Calculated properties

CuInTe₂ (R3m) by DFT-r2SCAN => calculated density 5.944 g/cm^3, average nearest-neighbour interatomic distance 2.645 angstrom, unit-cell parameter a 4.394 angstrom, c lattice constant 21.73 angstrom, smallest separation between any copper atom and another atom 2.582 angstrom [expt.: CuInTe2 (chalcopyrite, I-42d): density 6.1 g/cm³]
TiAg2 (I4/mmm) by DFT-r2SCAN => calculated density 8.611 g/cm^3, average nearest-neighbour interatomic distance 2.814 angstrom, unit-cell parameter a 3.395 angstrom, c lattice constant 8.818 angstrom, smallest separation between any silver atom and another atom 2.814 angstrom
HfTaNi₂Ge₄ (P4mm) by DFT-r2SCAN => calculated density 10.46 g/cm^3, average nearest-neighbour interatomic distance 2.529 angstrom, unit-cell parameter a 3.719 angstrom, c lattice constant 8.805 angstrom, mean distance d_avg of the 12 nearest atoms from the Ta site 2.813 angstrom
LiCl (P63/mmc) by DFT-r2SCAN => calculated density 1.793 g/cm^3, average nearest-neighbour interatomic distance 2.403 angstrom, unit-cell parameter a 4.161 angstrom, c lattice constant 5.235 angstrom, mean distance d_avg of the 5 nearest atoms from the Cl site 2.489 angstrom [expt.: LiCl (cubic, Fm-3m): density 2.07 g/cm³ (298 K)]
BaCoCuP₂ (I-4m2) by DFT-r2SCAN => calculated density 5.729 g/cm^3, average nearest-neighbour interatomic distance 2.480 angstrom, unit-cell parameter a 3.906 angstrom, c lattice constant 12.23 angstrom, mean distance d_avg of the 4 nearest atoms from the Cu site 2.259 angstrom
Zn₂ZrO₄ (Pbam) by DFT-r2SCAN => calculated density 5.736 g/cm^3, average nearest-neighbour interatomic distance 1.964 angstrom, unit-cell parameter a 5.215 angstrom, b-axis length 9.674 angstrom, c lattice constant 3.283 angstrom, mean distance d_avg of the 6 nearest atoms from the Zn site 2.314 angstrom
HfPt₂S₅Se (P3m1) by r²SCAN+D3(BJ) => calculated density 7.401 g/cm^3, average nearest-neighbour interatomic distance 2.451 angstrom, unit-cell parameter a 3.590 angstrom, c lattice constant 16.24 angstrom, mean distance d_avg of the 6 nearest atoms from the Hf site 2.582 angstrom
CrMn₂Ru (Fm-3m) by DFT-r2SCAN => calculated density 7.608 g/cm^3, average nearest-neighbour interatomic distance 2.651 angstrom, unit-cell parameter a 6.123 angstrom, mean distance d_avg of the 8 nearest atoms from the Ru site 2.651 angstrom
MgLuNi₂P₂ (P-3m1) by DFT-r2SCAN => calculated density 6.879 g/cm^3, average nearest-neighbour interatomic distance 2.402 angstrom, unit-cell parameter a 3.790 angstrom, c lattice constant 7.348 angstrom, mean distance d_avg of the 14 nearest atoms from the Lu site 3.007 angstrom
GaPOSe₃ (P1) by DFT-r2SCAN => calculated density 4.025 g/cm^3, average nearest-neighbour interatomic distance 1.943 angstrom, unit-cell parameter a 5.494 angstrom, b-axis length 5.872 angstrom, c lattice constant 5.920 angstrom, avg. distance from Se to its 2 NNs 2.311 angstrom
As (C2/m) by r²SCAN+D3(BJ) => calculated density 5.739 g/cm^3, average nearest-neighbour interatomic distance 2.513 angstrom, unit-cell parameter a 6.508 angstrom, b-axis length 3.753 angstrom, c lattice constant 4.161 angstrom, conventional-cell β 121.4 deg [expt.: As (gray arsenic (α), R-3m): density 5.73 g/cm³]
CaHgNi₄ (F-43m) by DFT-r2SCAN => calculated density 9.276 g/cm^3
BaAgIn₂ (R3m) by DFT-r2SCAN => calculated density 6.323 g/cm^3, average nearest-neighbour interatomic distance 3.018 angstrom, unit-cell parameter a 4.793 angstrom, c lattice constant 18.80 angstrom, mean distance d_avg of the 11 nearest atoms from the Ba site 3.734 angstrom
ZnPtAs (F-43m) by DFT-r2SCAN => calculated density 10.53 g/cm^3, average nearest-neighbour interatomic distance 2.580 angstrom, unit-cell parameter a 5.959 angstrom, mean distance d_avg of the 4 nearest atoms from the Zn site 2.580 angstrom
HfZr3Hg2 (P4mm) by DFT-r2SCAN => calculated density 10.65 g/cm^3, average nearest-neighbour interatomic distance 3.054 angstrom, unit-cell parameter a 3.378 angstrom, c lattice constant 11.66 angstrom, mean distance d_avg of the 8 nearest atoms from the Hg site 3.058 angstrom
GaAl₃B₂Sb₆ (P3m1) by DFT-r2SCAN => calculated density 4.895 g/cm^3, average nearest-neighbour interatomic distance 2.482 angstrom, unit-cell parameter a 4.151 angstrom, c lattice constant 20.52 angstrom, mean first-shell distance at the Sb site 2.548 angstrom